## rhombohedral Mn2GaPaO6 (space group R3, #146)
r2SCAN, with HSE06's ε∞ results
total (electronic + ionic) dielectric constant: 19.0

## monoclinic Nb2Te4O13 (space group Pc, #7)
DFT-r2SCAN results
modulus of rigidity: 30 GPa
Young's modulus: 74 GPa

## orthorhombic MoMn2B4 (space group Immm, #71)
phonons alone in PBEsol, with the spins held in order, at 300 K results
electronic mean free path ℓ (300 K, phonon scattering only): 15.1 nm
electron-phonon resistivity ρe-ph at T = 300 K: 13.11 μΩ cm

## orthorhombic HoNi2B (space group Pnma, #62)
r2SCAN+rVV10 results
remark: 4f moments left out
net magnetization: 0.00 μB per atom

## monoclinic Sr2B2O5 (strontium pyroborate) (space group P21/c, #14)
r2SCANh results
net magnetization: 0.00 μB per atom

## tetragonal Rh2TaGa (space group I4/mmm, #139)
DFT-r2SCAN results
net magnetization: 0.00 μB per atom

## rhombohedral In3GaO6 (space group R-3, #148)
DD-RSH-CAM with spin-orbit coupling results
calculated energy gap: 4.09 eV

## tetragonal Ag2ZnSiTe4 (space group I-4, #82)
DFT-r2SCAN results
density ρ: 5.70 g/cc
formation energy with respect to competing phases: -7 meV/atom
crystal binding energy relative to isolated atoms: 2.85 eV per atom

## monoclinic Ag2PbCdTe3S (space group Cm, #8)
r2SCAN+rVV10 results
modulus of rigidity: 11 GPa
Young's modulus: 30 GPa

## hexagonal Lu5NiPb3 (space group P63/mcm, #193)
DFT-r2SCAN results
calculated energy gap: 0.00 eV

## La5Bi4Se (space group Immm)
DFT-r2SCAN results
modulus of rigidity: 31 GPa
Young's modulus: 78 GPa

## MnP-type tungsten phosphide (210) (space group Pnma, #62)
DFT-r2SCAN results
work function: 4.52 eV

## tetragonal Pd7BiAs2 (space group I4/mmm, #139)
DFT-r2SCAN results
mean atomic volume: 17.0 Å3/atom

## Gd2Zr2O7 (space group Fd-3m)
DFT-r2SCAN results
net magnetization: 0.00 μB per atom

## monoclinic Ba2Zn2Sb3 (space group C2/m, #12)
r2SCAN+rVV10 results
ΔHf: -0.82 eV per atom

## rock salt strontium polonide
DFT-HSE06 results
calculated direct band gap: 2.34 eV
calculated energy gap including spin-orbit interaction: 1.42 eV

## rhombohedral Sr3MgSi8 (10-14) (space group R32, #155)
DFT-r2SCAN results
surface energy σ: 0.78 J/m2

## skutterudite Sn3Ir2Te3 (space group R-3)
r2SCAN+rVV10 results
mean atomic volume: 25.7 Å3/atom

## monoclinic Cu5VO6(AsO4) (space group P21/c, #14)
r2SCAN+U results
mean atomic volume: 11.5 Å3/atom

## cubic Pr12Ni6Ge (space group Im-3, #204)
isotropic Eliashberg theory in r2SCAN results
r2SCAN superconducting transition temperature from isotropic Eliashberg theory including any spin-orbit correction: 6.5 K

## α-Zn2V2O7 (space group C2/c)
DFT-r2SCAN results
remark: without LO-TO splitting
highest Γ-point phonon frequency: 979 1/cm

## triclinic In5PbSb3Te (space group P1, #1)
Boltzmann equation in r2SCAN+rVV10 results
remark: without scattering by electrons; metallic, and in good metals electrons carry most of the heat; the lattice part leaves out scattering by electrons, so may be too high
r2SCAN Boltzmann-transport lattice thermal conductivity anisotropy (highest/lowest direction) at 300 K: 1.06
lattice contribution to the thermal conductivity along the least conducting axis at 300 K, calculated by solving the BTE with the r²SCAN functional: 2.93 W/mK
mean κ_lat at T = 300 K obtained by solving the phonon Boltzmann equation with r2SCAN force constants: 3.01 W/mK

## hexagonal Ti5Ga3B (space group P63/mcm, #193)
DFT-r2SCAN results
K0: 131 GPa

## SiTeS (space group P21/c)
DFT-HSE06 results
calculated energy gap: 2.80 eV